Task: estimate the r2SCAN meta-GGA result for hydrogen interstitial in a-InGaZnO4 (q = +1, O–H group with O–Ga = 1.88 Å, O–Zn = 2.09, 2.25 Å, H···O = 2.32 Å to the next O) (remark: a learned potential made the glass; this method's wavenumbers just missed their lab check).
Answer: O-H stretching vibration wavenumber without anharmonic correction 3604 cm⁻¹, r(O–H) 0.974 Å and Bader charge of H 0.60 e